{"formula": "Ba-Ag compound Ba4Ag3", "sg": "R-3m", "xc": "r2SCAN meta-GGA", "colour parameter L*": 60, "CIELAB red-green coordinate a*": -1, "CIE b*": -15, "chroma (C*ab)": 15}
{"formula": "Mg-Zr-Ag compound Mg2ZrAg", "sg": "P4/mmm", "xc": "r2SCAN meta-GGA", "atomic volume [A^3/atom]": 20.3}
{"formula": "Rb-Mg-Tl compound Rb2Mg5Tl3", "sg": "I4/mmm", "xc": "r2SCAN meta-GGA", "theoretical VBM–CBM gap [eV]": 0.00}
{"formula": "Ca2AuZnN", "sg": "P21/m", "xc": "r2SCAN meta-GGA", "elastic tensor component C11 [GPa]": 93.4, "elastic tensor component C12 [GPa]": 51.9, "elastic tensor component C13 [GPa]": 47.0, "elastic tensor component C22 [GPa]": 95.9, "elastic tensor component C23 [GPa]": 43.1, "elastic tensor component C33 [GPa]": 88.3}
{"formula": "C3H10N2O5", "sg": "Pna21", "xc": "r2SCAN+rVV10", "2p orbital population per C atom (occupied states)": 2.0, "occupied C 2p band center relative to the valence band maximum [eV]": -5.74, "1s orbital population per H atom (occupied states)": 0.5, "occupied H 1s band center relative to the valence band maximum [eV]": -7.32, "2p orbital population per O atom (occupied states)": 4.7, "occupied O 2p band center relative to the valence band maximum [eV]": -3.16}
{"formula": "CsRb2K2ReO6", "sg": "C2/m", "xc": "r2SCAN meta-GGA", "average Bader volume of Cs [Å^3]": 31.7, "average Bader volume of Rb [Å^3]": 24.9, "average Bader volume of K [Å^3]": 18.9, "average Bader volume of Re [Å^3]": 8.9, "average Bader volume of O [Å^3]": 15.4}
{"formula": "NiFe3V2(PO4)6", "sg": "P1", "xc": "r2SCAN+U", "hole eff. mass (20° from [10−1]) [m_e]": 10, "hole eff. mass (12° from [1−11]) [m_e]": 21, "hole effective mass at 19° from the b axis [m_e]": 46}
{"formula": "Eu-Au compound Eu3Au2", "sg": "R-3", "xc": "r2SCAN meta-GGA", "enthalpy of formation [eV/atom]": -0.75}
{"formula": "cesium plutonium tin iodide (CsPuSnI6)", "sg": "P312", "xc": "r2SCAN+U", "enthalpy of formation [eV/atom]": -1.24}
{"formula": "MnPaSi2O8", "sg": "I-4m2", "xc": "r2SCAN meta-GGA", "Curie point temperature [K]": 81, "molecular-field ordering temperature [K]": 121, "Weiss temperature θW [K]": 121, "bandwidth of spin-wave excitations [meV]": 30}
{"formula": "C14H14ClN", "sg": "P-1", "xc": "r2SCAN+rVV10", "C–H nearest-neighbor distance [angstrom]": 1.08, "C–N nearest-neighbor distance [angstrom]": 1.32, "C–C nearest-neighbor distance [angstrom]": 1.37, "C–Cl nearest-neighbor distance [angstrom]": 1.74}
{"formula": "Ca2AsAt", "sg": "R-3m", "xc": "r2SCAN+rVV10 shifted to the HSE06 gap", "long-wavelength refractive index": 2.51, "ε∞": 6.31, "refractive index at 589 nm": 2.84, "long-wavelength refractive-index anisotropy": 0.002, "optical anisotropy Δn (589 nm)": 0.075, "lowest photon energy with direct absorption coefficient α_dir ≥ 1 μm⁻¹ [eV]": 2.39}
{"formula": "C8H12BGaIN4S2", "sg": "C2/m", "xc": "r2SCAN+rVV10", "2p orbital population per C atom (occupied states)": 2.7, "occupied C 2p band center relative to the valence band maximum [eV]": -5.70, "2p orbital population per N atom (occupied states)": 3.3, "occupied N 2p band center relative to the valence band maximum [eV]": -6.25, "1s orbital population per H atom (occupied states)": 0.7, "occupied H 1s band center relative to the valence band maximum [eV]": -5.72}
{"formula": "ZnIn4", "sg": "I4/mmm", "xc": "r2SCAN meta-GGA", "colour parameter L*": 97, "CIELAB red-green coordinate a*": 0.00, "CIE b*": 0.00, "chroma (C*ab)": 0.00}
{"formula": "Pt-Cu-Au compound Pt2CuAu8", "sg": "C2/m", "xc": "r2SCAN meta-GGA", "D(EF) [per eV per atom]": 0.32}
{"formula": "Gd-Ni-In compound Gd2Ni2In", "sg": "Cmmm", "xc": "r2SCAN meta-GGA", "elastic tensor component C44 [GPa]": 42.1, "elastic tensor component C55 [GPa]": 45.6, "elastic tensor component C66 [GPa]": 55.2}